Calculated properties

Q: What does rev-vdW-DF2 give for a single Rh adatom on bare monoclinic HfO2(-111) (unreacted with the surface) (remark: the same calculation in r2SCAN+rVV10 missed its lab check; rests on an intact structure that is metastable against reacting with the surface)?
A: The energy released on adsorbing a free atom from vacuum (positive if exothermic) is 2.88 eV.

Task: estimate the RPBE result for a single W atom adsorbed on the distorted bare (100) surface of cubic TaN (unreacted with the surface) (remark: the same calculation in r2SCAN+rVV10 missed its lab check; rests on an intact structure that is metastable against reacting with the surface; a soft, vacancy-free slab, unlike the real crystal).
Answer: energy released on adsorbing a free atom from vacuum (positive if exothermic) 3.73 eV

Q: What does HSE06+D3(BJ)//r2SCAN+rVV10 give for a single Cu atom adsorbed on bare Ge(100) in the p(2×2) asymmetric-dimer reconstruction (unreacted with the surface) (remark: the same calculation in r2SCAN+rVV10 missed its lab check; an atom lies within the surface)?
A: The energy released on adsorbing a free atom from vacuum (positive if exothermic) is 2.56 eV.

Task: estimate the r2SCAN+rVV10 result for a single Ta adatom on bare wurtzite ZnO(10-10) (surface reactions not excluded) (remark: this method missed its lab check; it reacts with the surface, and a lower structure may well be missing).
Answer: energy released on adsorbing a free atom from vacuum (positive if exothermic) 7.71 eV

Q: What does HSE06+D3(BJ)//r2SCAN+rVV10 give for a single Mn adatom on α-cristobalite SiO2(101) with 4.9 single silanols per nm² (unreacted with the surface) (remark: the same calculation in r2SCAN+rVV10 missed its lab check; the program warned about an electronic state)?
A: The energy released on adsorbing a free atom from vacuum (positive if exothermic) is 0.46 eV.

Task: estimate the RPBE result for Al/Rh(111) (single adatom) (unreacted with the surface) (remark: the same calculation in r2SCAN+rVV10 missed its lab check).
Answer: energy released on adsorbing a free atom from vacuum (positive if exothermic) 3.96 eV

Task: estimate the DFT-PBEsol result for a single In adatom on Si(111), with one H on each top Si atom (unreacted with the surface) (remark: the same calculation in r2SCAN+rVV10 missed its lab check).
Answer: energy released on adsorbing a free atom from vacuum (positive if exothermic) 1.09 eV

Q: What does RPBE give for a single Fe adatom on W(110) (unreacted with the surface) (remark: the same calculation in r2SCAN+rVV10 missed its lab check)?
A: The energy released on adsorbing a free atom from vacuum (positive if exothermic) is 4.03 eV.

Q: What does r2SCAN+rVV10 give for a single Ta adatom on Cu(100) (unreacted with the surface) (remark: this method missed its lab check)?
A: The energy released on adsorbing a free atom from vacuum (positive if exothermic) is 4.60 eV.

Q: What does RPBE give for Ni/Ru(0001) (single adatom) (unreacted with the surface) (remark: the same calculation in r2SCAN+rVV10 missed its lab check)?
A: The energy released on adsorbing a free atom from vacuum (positive if exothermic) is 3.60 eV.

Q: What does RPBE give for a single Sn adatom on Mo(110) (unreacted with the surface) (remark: the same calculation in r2SCAN+rVV10 missed its lab check)?
A: The energy released on adsorbing a free atom from vacuum (positive if exothermic) is 3.86 eV.

Q: What does DFT-PBEsol give for Ru/1T-PtSe<sub>2</sub> monolayer (single adatom) (unreacted with the surface) (remark: the same calculation in r2SCAN+rVV10 missed its lab check)?
A: The energy released on adsorbing a free atom from vacuum (positive if exothermic) is 3.97 eV.

Task: estimate the rev-vdW-DF2 result for a single Ir adatom on β-Si3N4(0001) with 6.0 Si-H and 6.0 NH per nm² (including any reaction with the surface) (remark: the same calculation in r2SCAN+rVV10 missed its lab check; it reacts with the surface, and a lower structure may well be missing).
Answer: energy released on adsorbing a free atom from vacuum (positive if exothermic) 4.17 eV

Task: estimate the rev-vdW-DF2 result for a single Co adatom on bare MgO(100) (unreacted with the surface) (remark: the same calculation in r2SCAN+rVV10 missed its lab check).
Answer: energy released on adsorbing a free atom from vacuum (positive if exothermic) 1.32 eV

Q: What does r2SCAN+rVV10 give for a single Cu adatom on bare bixbyite In2O3(111) (unreacted with the surface) (remark: this method missed its lab check)?
A: The energy released on adsorbing a free atom from vacuum (positive if exothermic) is 2.86 eV.

Task: estimate the r2SCAN+rVV10 result for an isolated Rh adatom on clean β-Mo<sub>2</sub>N(001) (unreacted with the surface) (remark: this method missed its lab check; the slab's magnetism may be an artefact).
Answer: energy released on adsorbing a free atom from vacuum (positive if exothermic) 5.14 eV